| crystal | space group | case | method | remark | result |
|---|---|---|---|---|---|
| zincblende boron monophosphide | - | H_P, charge state +2, off-center H, free-carrier scattering neglected, defect concentration 1×10²⁰ cm⁻³ | r2SCAN + T-matrix and Boltzmann transport | this method missed its lab check on dopants that give free carriers | lattice thermal conductivity at 200 K 210 W/(m K); lattice thermal conductivity at 400 K 108 W/(m K); lattice thermal conductivity at 600 K 81.5 W/(m K) |
| Si2N2O | - | recoiling O atom, sinoite structure, axes c < b < a, bonded to 2 Si, 200-atom cell at 0 K, kicked about 3° off [100], 18° from pointing at a bonded neighbour, on a line that passes 0.5 Å from the Si atom 1.6 Å ahead | r2SCAN molecular dynamics | not checked against measurements | energy stored in the relaxed damage (after a recoil of 35.7 eV) 8.59 eV |
| bare Au(111) facet | - | reaction N2H4 → NH2* + NH2* (dissociative adsorption), in-plane supercell area 1.16 nm² | transition-state theory on rev-vdW-DF2//r2SCAN+rVV10 | r2SCAN+rVV10 missed its lab check on barriers | log10 of the rate of crossing the barrier in s⁻¹ (from the gas at 1 Torr, per free site, 100 °C) -6.2; log10 of the rate of crossing the barrier in s⁻¹ (from the gas at 1 Torr, per free site, 200 °C) -4.5; log10 of the rate of crossing the barrier in s⁻¹ (from the gas at 1 Torr, per free site, 300 °C) -3.3; log10 of the rate of crossing the barrier in s⁻¹ (from the gas at 1 Torr, per free site, 400 °C) -2.4; log10 of the rate constant of crossing the barrier in s⁻¹ (from the adsorbed state, 100 °C) -4.7; log10 of the rate constant of crossing the barrier in s⁻¹ (from the adsorbed state, 200 °C) -1.1 |
| bare buckled-dimer Ge(100), p(2×2) cell, following sulfur adsorption to 3.1 × 10¹⁴ cm⁻² | - | removal of one surface atom as Ge(g), 1.28 nm² slab cell | HSE06//r2SCAN+rVV10 | not checked against measurements; a rebuilt layer, which a real surface needn't reach; an upper bound | removal energy (at the easiest site found, with any ligands taken from the surface) 4.68 eV |
| monoclinic HfO2(-111) hydroxylated to 2.3 bridged and 2.3 terminal OH groups/nm² | - | C atom (in C8H19HfO3; bonded to O and 3 C; one of 2 alike) of the adsorbed product of the step O-Hf(OtBu)3* + H2O → O-Hf(OH)(OtBu)2* + tBuOH (earlier: Hf(OtBu)4 binds at O-H and loses OtBu as tBuOH), surface concentration Γ = 0.76 nm⁻² | HSE06 ΔSCF on r2SCAN+rVV10 geometries | not checked against measurements; the product may have lower forms | core-level C 1s binding-energy shift (relative to C bonded to O and 3 C in gaseous Hf(OtBu)4) 0.19 eV |
| reaction Ir(MeCp)(chd)(g) + 12 H2O(g) → Ir(s) + C6H6(g) + 6 CO2(g) + 33/2 H2(g) | - | chd: 1,3-cyclohexadiene | rev-vdW-DF2 | this method missed its lab check, putting depositions too far uphill | electronic reaction energy 4.69 eV; reaction free energy with each gas at 1 bar (200 °C) -3.74 eV; reaction free energy with each gas at 1 bar (300 °C) -4.89 eV; reaction free energy with each gas at 1 bar (400 °C) -6.08 eV |
| H interstitial in an amorphous In-Nb mixed oxide (In:Nb = 5:1 by moles of metal) | - | average over sites | DD-PBE0 + transition-state theory with r2SCAN prefactors | a learned potential made the glass; not checked against measurements | log10 of the lowest-barrier hop's rate per second (charge +1, the proton moves to another O, at 100 °C) 5.2; log10 of the lowest-barrier hop's rate per second (charge +1, the proton moves to another O, at 250 °C) 7.4; log10 of the lowest-barrier hop's rate per second (charge +1, the proton moves to another O, at 400 °C) 8.6 |
| alpha-quartz silicon(IV) oxide | P3221 | Zr_Si-S_O complex, charge -1, spin 1/2, about C1 symmetry, nucleus: Zr with 3 O at 1.97 to 2.00 Å and 1 S at 2.47 Å, part of the defect and with the most spin | DD-PBE0 on HSE06 geometries | hardly checked against measurements for such a metal; much of the isotropic part may be the PAW potential's error; the isotropic part is numerically unsure by about 3 MHz; the orbital term is left out, and may be large; the isotropic part lacks core polarization | isotropic ⁹¹Zr hyperfine coupling a -155 MHz |
| abstraction reaction AlH(CH3)2 + F → AlH(CH2)(CH3) + HF in the gas phase | - | - | ωB97M-V//ωB97X-D3(BJ) | - | Eckart tunneling factor at the highest transition state (100 °C) 1; Eckart tunneling factor at the highest transition state (200 °C) 1; Eckart tunneling factor at the highest transition state (300 °C) 1; Eckart tunneling factor at the highest transition state (400 °C) 1 |
| anatase TiO2 | I41/amd | Co on Ti's site, charge -1, spin 2, about Cs symmetry, nucleus: Ti with 6 O at 1.92 to 1.99 Å, 3.7 Å from the atom with the most spin | HSE06 | hardly checked against measurements for such a metal | isotropic ⁴⁷Ti hyperfine coupling a -1.10 MHz; axial ⁴⁷Ti hyperfine coupling b (A∥ = a + 2b) -0.31 MHz |
| bare (100)-oriented copper surface | - | C atom (bonded to O and 2 C, and to Cu of the surface; one of 2 alike) of intact adsorbed acetylacetone (enol), surface concentration Γ = 0.99 nm⁻² | RPBE ΔSCF on r2SCAN+rVV10 geometries | its lab check passed, but had no case like this | core-level C 1s binding energy (from the Fermi level, calibrated to one measured line) 285.04 eV |
| CH3C(CH)OH* → CH3C(CH)O* + H* on Al/Cu-terminated η2-CuAl(001) (axes b < c < a) | - | - | RPBE//rev-vdW-DF2 | not checked against measurements | reaction energy (each species adsorbed separately) -0.98 eV |